Calculated properties

formula	system	theory	remark	result
one fluorine atom on suspended monolayer 1H-WS$_2$ with a single top-side sulfur vacancy	from-below landing configuration	r²SCAN+rVV10	-	height above the sheet's mid-plane -2.98 Å; atoms-in-molecules (Bader) charge of the fluorine atom -0.62 e; m_F within the PAW augmentation sphere 0.01 Bohr magnetons; nearest-neighbor distance from guest F to sheet S 1.66 Å; largest sheet-atom displacement 0.33 Å; total spin magnetic moment 1 Bohr magnetons
one Nb atom on suspended single-layer 1H-MoTe$_2$ with one O substituting for Te on the upper side	TS for passing through the sheet	r²SCAN+rVV10	the top is a crossing of two electronic states	height above the mid-plane of the sheet -2.73 Å; electrons lost by Nb according to Bader charge analysis 0.85 e; shortest Nb–Te distance d$_{min}$ 2.58 Å; shortest Nb–Mo distance d$_{min}$ 3.21 Å; structural deformation energy of the sheet 1.57 eV
Y/InSe monolayer with one upper-face Se monovacancy (one Y atom, no substrate)	TS for passing through the sheet	r²SCAN+rVV10	-	height above the mid-plane of the sheet 1.27 Å; electrons lost by Y according to Bader charge analysis 1.70 e; Y magnetic moment (Hirshfeld) 0.24 Bohr magnetons; total magnetic moment 1 Bohr magnetons; shortest Y–Se distance d$_{min}$ 2.88 Å; shortest Y–In distance d$_{min}$ 3.09 Å
single Mg atom on a suspended 1T-PtSe$_2$ monolayer containing a single Pt vacancy	adsorption minimum, atom coming from beneath the sheet	r²SCAN+rVV10	this method missed its lab check	height above the mid-plane of the sheet -1.31 Å